Computed values

RuBiPb (Fdd2, orthorhombic)
functional: DFT-PBEsol
formation energy: 0.2 eV/atom

Zn3Al5 (R-3m)
functional: DFT (LDA)
formation energy: 0.0 eV/atom

Hg2TeO4 (P2/c, monoclinic)
functional: rev-vdW-DF2
formation energy: -0.6 eV/atom

MnCo5 (P4/mmm, tetragonal)
functional: DFT-HSE06
remark: doubtful: it includes the strain energy of another functional's geometry
formation energy: 0.1 eV/atom

TaRh4Al5 (P4/mmm, tetragonal)
functional: DFT-HSE06
remark: doubtful: it includes the strain energy of another functional's geometry
formation energy: -1.1 eV/atom

Ca3SiO4Br2 (P-1)
functional: DFT-PBEsol
formation energy: -2.9 eV/atom

Au2AlGaS4 (I222, orthorhombic)
functional: DFT (LDA)
remark: doubtful: it includes the strain energy of another functional's geometry
formation energy: -0.6 eV/atom

MnPtCuAl (F-43m, cubic)
functional: DFT-HSE06
remark: doubtful: it includes the strain energy of another functional's geometry
formation energy: -0.6 eV/atom

Zr2TiS6 (C2/m, monoclinic), two-dimensional crystal, layer number N = 1
functional: PET-MAD-S 1.6+D3(BJ) (machine-learned potential)
formation energy: -1.7 eV/atom

Mn4Co8Pb3Sb (Pm-3m, cubic)
functional: SevenNet-0 (machine-learned potential)
formation energy: 0.2 eV/atom

NbW3CoNi3Ge4 (Pm, monoclinic)
functional: DFT (LDA)
remark: doubtful: it includes the strain energy of another functional's geometry
formation energy: -0.2 eV/atom

V2CoPd (P4/mmm, tetragonal)
functional: DFT-r2SCAN
formation energy: -0.1 eV/atom

InGeGaTe3 (P3m1)
functional: MS1
remark: doubtful: it includes the strain energy of another functional's geometry
formation energy: -0.2 eV/atom

Ni9Si2Sb (P4/mmm, tetragonal)
functional: r2SCAN+rVV10
formation energy: -0.3 eV/atom

NiAg2Cu4 (R3m, rhombohedral)
functional: r2SCAN+rVV10
remark: doubtful: it includes the strain energy of another functional's geometry
formation energy: 0.1 eV/atom

MgLa2SiO6 (I4/m)
functional: LAK
formation energy: -3.5 eV/atom

SrRuIrGa2 (I-4m2, tetragonal)
functional: DFT-PBEsol
formation energy: -0.4 eV/atom

Ru2Te3 (R-3, rhombohedral)
functional: BEEF-vdW
formation energy: -0.1 eV/atom

Pu2Pt (Pnma, orthorhombic)
functional: optPBE-vdW
remark: doubtful: it includes the strain energy of another functional's geometry
formation energy: -0.7 eV/atom

Sr2PtZn (P21/m)
functional: DFT-PBEsol
formation energy: -0.6 eV/atom

La4PtSeTeS (Imma, orthorhombic)
functional: DFT-PBEsol
formation energy: -1.6 eV/atom

Cd3Mg2ZnSe5Te (Cm, monoclinic)
functional: PET-MAD-S 1.6+D3(BJ) (machine-learned potential)
formation energy: -0.9 eV/atom

Co4NiPd3 (P-6m2)
functional: DFT-PBEsol
formation energy: 0.1 eV/atom

Li2IrBr4Cl2 (P-1, triclinic)
functional: rev-vdW-DF2
formation energy: -1.1 eV/atom